r2SCAN+rVV10 gives a free-standing (-111) film of 6 cation layers cut from monoclinic (P21/c) ZrO2 (bare, doped with 2 La for Zr and 1 O vacancy per 44 Å² cell, dopants in the second cation layer) (remark: not checked against measurements; includes a move of the O vacancy to the surface) a shortest La–vacancy distance d(La–V_O) of 4.70 Å and an average bond vector change in regions remote from the dopants of 0.05 Å.